| Crystal | Space group | Theory | Result |
|---|---|---|---|
| Ag$_3$Ru(NH$_3$)$_6$(CN)$_6$·2H$_2$O | P$\bar{1}$, #2 | HSE06 | max. abs. magnetic moment per Ru atom (within atomic spheres) 0.72 μ_B |
| CuAuF$_4$ | P$\bar{1}$, #2 | HSE06 | max. abs. magnetic moment per Cu atom (within atomic spheres) 0.80 μ_B; max. abs. magnetic moment per Au atom (within atomic spheres) 0.58 μ_B; max. abs. magnetic moment per F atom (within atomic spheres) 0.13 μ_B |